Computed values

formula  symmetry  case  method  remark  result
Ru  P6_3/mmc  substrate-free layer, 1.07 nm thick, parallel to the (0001) plane, thickness: 5 atomic layers, top-side adsorbate: ordered Cl at 7.9 atoms/nm², temperature: 300 K, transport direction: [1-100]  r²SCAN  not checked against measurements; the adsorbed atoms are so close that they probably repel and overlap  ballistic conductance normalised to width 19.9 G₀/nm; Sharvin conductance per unit area 1.45 ×10¹⁵ S/m²; Sharvin conductance per unit area relative to the bulk value 1.03; bulk-normalized conductivity (CRTA, same τ as bulk) 0.764; G_bal/G_bal,clean along the same crystal direction 0.834
Os  P6_3/mmc  substrate-free layer, 3.02 nm thick, parallel to the (0001) plane, [1-100] transport, 14 ML slab, 300 K  PBEsol + non-self-consistent spin-orbit coupling on rescaled r²SCAN geometries  not checked against measurements  ballistic electrical conductance per unit width with a rigid -0.2 eV shift of the Fermi level 45.6 G₀/nm; ballistic electrical conductance per unit width with a rigid -0.1 eV shift of the Fermi level 45.5 G₀/nm; ballistic electrical conductance per unit width with a rigid +0.1 eV shift of the Fermi level 46.0 G₀/nm; ballistic electrical conductance per unit width with a rigid +0.2 eV shift of the Fermi level 46.3 G₀/nm
molybdenum phosphide (MoP)  P-6m2  substrate-free layer, 0.48 nm thick, parallel to the (0001) plane, conduction along [11-20] at 300 K, 3 layers of atoms, each face ending in phosphorus  PBEsol + non-self-consistent spin-orbit coupling on rescaled r²SCAN geometries  not checked against measurements; a lower magnetic state may have been missed  ballistic conductance normalised to width 6.91 G₀/nm; Sharvin conductance per unit area 1.13 ×10¹⁵ S/m²; Sharvin conductance per unit area relative to the bulk value 1.80; bulk-normalized conductivity (CRTA, same τ as bulk) 0.993
Al  Fm-3m  substrate-free layer, 2.3 nm thick, parallel to the (111) plane, [10-1] transport, 10 ML slab, 300 K  RPBE on rescaled r²SCAN geometries  not checked against measurements  ballistic electrical conductance per unit width with a rigid -0.2 eV shift of the Fermi level 34.7 G₀/nm; ballistic electrical conductance per unit width with a rigid -0.1 eV shift of the Fermi level 34.7 G₀/nm; ballistic electrical conductance per unit width with a rigid +0.1 eV shift of the Fermi level 34.4 G₀/nm; ballistic electrical conductance per unit width with a rigid +0.2 eV shift of the Fermi level 37.0 G₀/nm